| Formula | System | Theory | Remark | Result |
|---|---|---|---|---|
| the gas-phase reaction Ta(OMe)5 + H2O → Ta(OH)(OMe)4 + MeOH | - | ωB97M(2)//PBE0-D3(BJ) | not checked against measurements | ΔH_rxn at 298 K 7.5 kJ/mol |
| the gas-phase reaction Te(NiPr2)2 → TeH(NiPr2) + iPrN=CMe2 | - | CCSD(T)//PBE0-D3(BJ) | not checked against measurements | ΔH_rxn at 298 K 43.8 kJ/mol |
| gas-phase oxidative addition CoCp(CO) + CH3CH2I → Co(C2H5)CpI(CO) | - | PBE0-D3(BJ)//ωB97X-D3(BJ) | the same calculation in ωB97M-V missed its lab check on transition metals' reaction enthalpies | Δ_rH(298 K) -68.5 kJ/mol |
| the gas-phase reaction SbH3 + NH3 → SbH2(NH2) + H2 | - | ωB97M-V//PBE0-D3(BJ) | not checked against measurements | ΔH_rxn at 298 K 37.9 kJ/mol; reaction free energy at 298 K and 1 bar 41 kJ/mol; reaction free energy at 500 K and 1 bar 42 kJ/mol; reaction free energy at 700 K and 1 bar 42 kJ/mol |
| gas-phase reaction MoO2 → MoO + O | - | CCSD(T)//PBE0-D3(BJ) | not checked against measurements; a large T1 diagnostic | Δ_rH(298 K) 625.9 kJ/mol |
| addition channel of the gas-phase MoO2Br2 + CH4 reaction leading to Mo(CH3O)(OH)Br2 | - | ωB97M-V//ωB97X-D3(BJ) | not checked against measurements | Δ_rH(298 K) 81.8 kJ/mol; ΔG of reaction at 100 °C and 1 bar 121.0 kJ/mol; ΔG of reaction at 200 °C and 1 bar 132.4 kJ/mol; ΔG of reaction at 300 °C and 1 bar 143.7 kJ/mol; ΔG of reaction at 400 °C and 1 bar 155.0 kJ/mol |
| gas-phase reaction As(NEt2)3 → As(NHEt)(NEt2)2 + C2H4 | - | PBE0-D3(BJ) | not checked against measurements | ΔH_rxn at 298 K 85.6 kJ/mol; ΔS_rxn at 298 K and 1 bar 174 J/(mol K) |
| gas-phase protolysis Ir(EtCp)(cod) + HCl → Ir(cod)Cl + EtCpH | EtCpH: 1-ethylcyclopentadiene, cod: 1,5-cyclooctadiene | PBE0-D3(BJ)//ωB97X-D3(BJ) | the same calculation in ωB97M-V missed its lab check on transition metals' reaction enthalpies | Δ_rH(298 K) 105.0 kJ/mol |
| gas-phase reaction Zn(Me-amd)2 + H2O → Zn(OH)(Me-amd) + HMe-amd | Me-amd: N,N'-dimethylacetamidinato | ωB97M-V//PBE0-D3(BJ) | not checked against measurements | ΔH_rxn at 298 K 35.3 kJ/mol; reaction free energy at 298 K and 1 bar 25 kJ/mol; reaction free energy at 500 K and 1 bar 16 kJ/mol; reaction free energy at 700 K and 1 bar 6 kJ/mol |
| the gas-phase reaction MoOCl4 + Si(OSiH3)3 → MoCl4 + Si(O)(OSiH3)3 | second reactant: a molecular model of an E′ centre, which is a threefold Si with an unpaired electron; surface modeled: silica | CCSD(T)//ωB97X-D3(BJ) | not checked against measurements; the pair has a much lower bound form, so the molecule may stay on the site instead | Δ_rH(298 K) -27.4 kJ/mol |
| gas-phase reaction Hf(MeCp)2Me(OMe) + H2O → Hf(MeCp)2Me(OH) + MeOH | - | ωB97M-V//PBE0-D3(BJ) | not checked against measurements | ΔH_rxn at 298 K 9.5 kJ/mol; reaction free energy at 298 K and 1 bar 5 kJ/mol; reaction free energy at 500 K and 1 bar 1 kJ/mol; reaction free energy at 700 K and 1 bar -4 kJ/mol |
| the gas-phase insertion SiHCl3 + SiF2 → SiHF2SiCl3 | - | r²SCAN-D4//ωB97X-D3(BJ) | - | Δ_rH(298 K) -134.4 kJ/mol |
| ScBr2 + SiH3Br abstraction channel of the gas-phase ScBr3 + SiH3 reaction | - | r²SCAN-D4//ωB97X-D3(BJ) | the same calculation in ωB97M-V missed its lab check on transition metals' reaction enthalpies | Δ_rH(298 K) 74.9 kJ/mol |
| the gas-phase reaction SiI3CH3 → CH3 + SiI3 | - | CCSD(T)//PBE0-D3(BJ) | not checked against measurements | Δ_rH(298 K) 354.2 kJ/mol |
| gas-phase reaction AsH2Br → AsH + HBr | - | CCSD(T)//PBE0-D3(BJ) | not checked against measurements | ΔH_rxn at 298 K 175.2 kJ/mol |
| gas-phase reaction WCl5 + Si(OH)2(OSiH3)2 → W(OSi(OH)(OSiH3)2)Cl4 + HCl | second reactant: a molecular model of a geminal silanol; surface modeled: silica | PW6B95-D3(BJ)//ωB97X-D3(BJ) | not checked against measurements; strong spin-orbit coupling is left out | Δ_rH(298 K) -53.1 kJ/mol |
| the gas-phase reaction Ti(CH3)Cl3 → TiCl3 + CH3 | - | CCSD(T)//PBE0-D3(BJ) | - | Δ_rH(298 K) 226.5 kJ/mol |
| the gas-phase silylation NbI5 + Si2H6 → Nb(SiH3)I4 + SiH3I | - | PW6B95-D3(BJ)//ωB97X-D3(BJ) | not checked against measurements | Δ_rH(298 K) 7.9 kJ/mol |
| protonolysis reaction WOF4(g) + N2H4(g) → WO(NH2NH)F3(g) + HF(g) | - | r²SCAN-D4//ωB97X-D3(BJ) | the same calculation in ωB97M-V missed its lab check on transition metals' reaction enthalpies | Δ_rH(298 K) 21.3 kJ/mol |
| gas-phase oxidative addition Ir(C2H4)(acac) + Si2H6 → Ir(C2H4)(SiH3)2(acac) | acac: acetylacetonate | r²SCAN-D4//ωB97X-D3(BJ) | the same calculation in ωB97M-V missed its lab check on transition metals' reaction enthalpies; the bond is only partly broken in the product | Δ_rH(298 K) -283.6 kJ/mol |
| the gas-phase reaction Co(iPr-amd)2 → Co(iPr-amd)(CH3) + CH3CH(CH3)NCNCH(CH3)CH3 | iPr-amd: N,N'-diisopropylacetamidinate | RPBE//PBE0-D3(BJ) | not checked against measurements | Δ_rH(298 K) 148.9 kJ/mol |
| the gas-phase reaction NbI4 → NbI3 + I | - | CCSD(T)//PBE0-D3(BJ) | not checked against measurements | Δ_rH(298 K) 273.2 kJ/mol |
| gas-phase reaction Ti(MeCp)Et3 → Ti(MeCp)HEt2 + C2H4 | - | ωB97M-V//PBE0-D3(BJ) | not checked against measurements | ΔH_rxn at 298 K 119.7 kJ/mol; reaction free energy at 298 K and 1 bar 77 kJ/mol; reaction free energy at 500 K and 1 bar 46 kJ/mol; reaction free energy at 700 K and 1 bar 16 kJ/mol |
| gas-phase reaction SiF3(OtBu) → SiF3(OH) + Me2C=CH2 | - | ωB97M(2)//PBE0-D3(BJ) | not checked against measurements | ΔH_rxn at 298 K 67.5 kJ/mol |
| gas-phase reaction Rh(cod)Cp → Rh(cod) + Cp | cod: 1,5-cyclooctadiene | r²SCAN-D4//PBE0-D3(BJ) | not checked against measurements | Δ_rH(298 K) 382.6 kJ/mol |
| the gas-phase reaction BMe2(OiPr) → BMe2(OH) + propene | - | PBE0-D3(BJ) | not checked against measurements | ΔH_rxn at 298 K 69.7 kJ/mol; ΔS_rxn at 298 K and 1 bar 174 J/(mol K) |
| the gas-phase reaction CH3CH(CH3)NCCH2 → CH3CHCH2 + CH2CNH | - | rev-vdW-DF2//PBE0-D3(BJ) | not checked against measurements | Δ_rH(298 K) 82.8 kJ/mol |
| the gas-phase reaction CH3C(CH2)OH → CH3CCH + H2O | - | PBE0-D3(BJ) | not checked against measurements | Δ_rH(298 K) 140.6 kJ/mol; ΔS_rxn (298 K, 1 bar) 149 J/(mol K) |
| gas-phase reaction WCl6 + SiH4 → WHCl5 + SiH3Cl | - | r²SCAN-D4//PBE0-D3(BJ) | not checked against measurements | ΔH_rxn at 298 K 16.1 kJ/mol |
| protonolysis reaction WF6(g) + CH3OH(g) → W(CH3O)F5(g) + HF(g) | - | PW6B95-D3(BJ)//ωB97X-D3(BJ) | the same calculation in ωB97M-V missed its lab check on transition metals' reaction enthalpies | Δ_rH(298 K) -22.9 kJ/mol |
| gas-phase reaction TiBr4 + H2O → TiBr3(OH) + HBr | - | r²SCAN-D4//PBE0-D3(BJ) | not checked against measurements | ΔH_rxn at 298 K 13.4 kJ/mol |
| gas-phase reaction SiF3(OEt) → SiHF3 + MeCHO | - | r²SCAN-D4//PBE0-D3(BJ) | not checked against measurements | ΔH_rxn at 298 K 179.9 kJ/mol |